Within RPBE, the Cr–vacancy complex (Cr$_{i}$–V$_{Co}$) in CoSi$_2$ in Fm$\bar{3}$m (in a hole beside the vacant site) (remark: it's magnetic in only some functionals) is found to have a μ_Cr of the defect atom (local, > 0 if aligned with the cell moment) of 0.72 Bohr magnetons.